Computed values

| compound | system | method | remark | net s spin on the atom (in its PAW sphere) [electrons] | net p spin on the atom (in its PAW sphere) [electrons] | net d spin on the atom (in its PAW sphere) [electrons] |
|---|---|---|---|---|---|---|
| amorphous InGaZnO₄ generated with a cooling rate of 270 K/ps | In atom (neighbours O at 2.07, 2.15, 2.15, 2.20, 2.23 and 2.31 Å; nearest metal Ga at 2.99 Å; 4.33 Å from the defect) at interstitial H (charge 0; as H on metal; nearest metals Zn at 1.7 Å, Zn at 1.9 Å, In at 2.7 Å, Ga at 2.9 Å and Ga at 3.1 Å) | HSE06 on r²SCAN geometries | a learned potential made the glass; the structure isn't a minimum in HSE06; this form is never the stable one in HSE06 | -0.001 | 0.001 | 0.001 |